Within r2SCAN, the sigma-AlTa2 (110) surface (TaAl2-terminated, with Ta2Al2 beneath) is found to have a work function of 4.3 eV.
the cubic Laves phase Co2Ta (100) surface (terminated by 2 Co, with Ta beneath) was studied in r2SCAN, where its work function equals 4.2 eV.
Within r2SCAN, the GeNi4Si3 (100) surface in Pm, no. 6 (Si-terminated, with 2 Ni beneath) is found to have a work function of 4.9 eV.
Within r2SCAN, the Mn5Ta4V (001) surface in P4/mmm, no. 123 (Mn-terminated, with V beneath) is found to have a work function of 3.8 eV.
Within r2SCAN, the (001) surface of Ca2PdPtSn4 in Amm2 (ending in Ca over 2 Sn and Pd) is found to have a work function of 3.1 eV.
the TiAl3-type InPd3 (101) surface in I4/mmm, no. 139 (Pd-terminated, with Pd and In beneath) was studied in r2SCAN, where its work function equals 4.6 eV.
the B2 SmZn (111) surface (terminated by half a layer of Zn, with Sm beneath) was studied in r2SCAN, where its work function equals 3.1 eV.
the AgO4PdRh (001) surface in Imma, no. 74 (Ag-terminated, with 2 O beneath) was studied in r2SCAN, where its work function equals 5.1 eV.